C (space group Fd-3m), Li on C's site, charge 0, spin 3/2, about C3v symmetry, nucleus: C with 4 C at 1.53 to 1.55 Å, 5.3 Å from the atom with the most spin, mean of 3 alike | DD-PBE0 on HSE06 geometries | ¹³C Fermi contact term a 8.07 MHz | anisotropic ¹³C HFC A_aniso (A∥ = A_iso + 2A_aniso) 1.64 MHz | spin density integrated over the atom's Voronoi cell 0.034 electrons
zinc-blende SiC, Co-on-Si substitution, 3C polytype, charge -2, spin 3/2, about Td symmetry, nucleus: C with 3 Si at 1.82 Å and 1 Co at 2.02 Å, 2.02 Å from the atom with the most spin, mean of 4 alike | r²SCAN on HSE06 geometries (remark: in a test radical the isotropic part was over 25% off the all-electron value) | ¹³C Fermi contact term a 0.26 MHz | anisotropic ¹³C HFC A_aniso (A∥ = A_iso + 2A_aniso) 2.56 MHz